Simulation summary

TiTaNb2Mo4 (space group #166) (same cell size and shape as TiTaW2Mo4) was studied in HSE06, where its density of states within about 0.2 eV of the Fermi level equals 0.741 states/eV per atom.
Within PBEsol, LaTaTe4 (space group #36) (remark: doubtful: it relaxed to a cell whose proportions differ from the given one's by over 8%) is found to have a formation energy of -0.63 eV per atom.
Within HSE12s, HgBe4SSe4 (space group R3m) is found to have a volume of 18.5 Å³ per atom.
In4AsSb3 (space group #25) (-2% biaxial strain parallel to (001)) was studied in HSE06, where its volume equals 32.5 Å³ per atom.
PdO2 (space group P63mc) was studied in PET-OMat-S+D3(BJ) (machine-learned potential), where its bulk modulus equals 72 GPa.
Within HSE06, MgCd2Sc6Zn3 (space group Cmmm) is found to have a calculated band gap of 0.00 eV.
ZnGaSnSb3 (space group #44) was studied in HSE06, where its volume equals 30.9 Å³ per atom.
Within HSE06, MgAg2Al2 (space group #12) is found to have a lowest optical phonon at the zone centre (negative if imaginary) of 66.95 cm⁻¹.
LaMo2Sn2C (space group #123) was studied in PBEsol, where its volume equals 18.9 Å³ per atom.
In3AlAs2Sb2 (space group Pmm2) (+3% uniaxial strain along [010], other dimensions held) was studied in PBEsol, where its lowest optical phonon at the zone centre (negative if imaginary) equals 37.00 cm⁻¹.
CaPdCl5 (space group #15) was studied in SevenNet-0 (machine-learned potential), where its volume equals 27.3 Å³ per atom.
Cu2ScInS3Te (space group P1) was studied in r²SCAN+SOC, where its volume equals 22.6 Å³ per atom.
InGaN2 (space group R3m) (+2% biaxial strain in the (0001) plane, other dimensions held) was studied in r²SCAN, where its mean distance to the nearest neighbour equals 2.019 Å, its shortest distance from Ga to its first shell of neighbours equals 1.937 Å and its longest distance from Ga to its first shell of neighbours equals 2.066 Å.
Within PBEsol, B2 HfRh (remark: without LO-TO splitting) is found to have a highest zone-center phonon frequency of 148 cm⁻¹.
Ta3MoAsP3 (space group Amm2) was studied in r²SCAN+D3(BJ)-ATM, where its density of states within about 0.2 eV of the Fermi level equals 0.363 states/eV per atom.
antiperovskite Sr3PbO (space group Pm-3m) (-2% biaxial strain in the (110) plane) was studied in HISS+SOC, where its energy relative to the unstrained cell equals 9.134 meV/atom and its mean in-plane stress, positive in tension equals -2.772 GPa.
KLiF2 (space group #12) was studied in r²SCAN (remark: doubtful: the cell and its end members may not have kept one structure), where its energy of mixing from KF and LiF in the Fm-3m structure equals 100.9 meV/atom.
NbW2Au3 (space group #123) was studied in vdW-DF3-opt2, where its calculated band gap equals 0.00 eV.
Within PBEsol, Cd3Al3SbAs2Se3 (space group #8) is found to have a longitudinal speed of sound in a polycrystal of 4.311 km/s, a transverse speed of sound in a polycrystal of 2.248 km/s and an elastic Debye temperature of 252.2 K.
Within MACE-MPA-0 (machine-learned potential), Cs2ZnF5 (space group P4/mmm) (-1% biaxial strain in the (001) plane) (remark: without LO-TO splitting) is found to have a highest zone-center phonon frequency of 450 cm⁻¹.
Within r²SCAN0, Ga4SnAs2Se (space group #121) is found to have a calculated band gap of 1.81 eV.
HfZr3O8 (space group P1) was studied in PBEsol, where its transverse speed of sound in a polycrystal equals 3.670 km/s and its elastic Debye temperature equals 538.4 K.
AgZn2InO4 (space group I-42m) (-3% uniaxial strain along [110], other dimensions held) was studied in PET-MAD-S 1.6 (machine-learned potential), where its lowest optical phonon at the zone centre (negative if imaginary) equals 43.78 cm⁻¹.
B8 baria was studied in r²SCAN, where its volume equals 20.5 Å³ per atom.